DFT results

| Compound | Case | Method | Remark | Quadrupole coupling C_Q of ¹¹⁵In [MHz] |
|---|---|---|---|---|
| low-density non-crystalline InGaZnO4 (mass density 5.53 g/cm³) | In atom (bonded to 6 O; to 5 O without the defect; 3.80 Å from the defect) at interstitial H (charge -1; as H on metal; nearest metals Ga at 1.6 Å, Zn at 1.7 Å, Ga at 3.1 Å, Ga at 3.1 Å and Ga at 3.1 Å) | HSE06 on r2SCAN geometries | such values missed their lab check, which had only other elements; a learned potential made the glass; usually not the lowest form at this charge | 290 |